2H-AlN, Ge–Y complex (Ge_Al–Y_Al) / PBE0 (remark: the host may rearrange around Ge_Al–Y_Al(-1)) / binding energy (energy cost of separating the pair) for Ge_Al[−1] + Y_Al[0] -> (Ge_Al-Y_Al)[−1] 0.37 eV
Cu5SeS2 in I4/mmm / r²SCAN+rVV10 / layer strain upon isolation from the bulk -0.6 % / bulk interlayer spacing 8.79 Å / minimum interlayer atom–atom distance 3.56 Å
MnS2 in P2_1/m / DFT-HSE06 / theoretical bandgap in the monolayer limit 0.97 eV
ordered ferroelectric HfZrO4 in Pc, diffusion of interstitial F, 1- charge state / DFT-r2SCAN / migration energy along [0 0 1] 0.81 eV / upper limit of the migration energy within the (0 1 0) plane 1.32 eV / three-dimensional diffusion barrier (upper limit) 2.48 eV